DFT results

Task: estimate the EAM (force field) result for FeCo4Al5 (space group P4/mmm).
Answer: bulk modulus 126 GPa

Q: What does HSE06@PBE give for the (100) surface of Ga5NP4 (space group Imm2) (7.4 Å film)?
A: The calculated smallest direct gap is 2.362 eV.